DFT results

| Crystal | Case | Functional | CN_eff(Zr) | Mean bond length around Zr [Å] | CN_eff(O) | Mean bond length around O [Å] |
|---|---|---|---|---|---|---|
| ZrO<sub>2</sub> (T phase, P42/nmc symmetry) | ε<sub>xx</sub> = ε<sub>yy</sub> = 0% referred to the polar phase's (111) plane, this phase's own lowest-energy orientation | r2SCAN+rVV10 | 6.6 | 2.154 | 3.3 | 2.154 |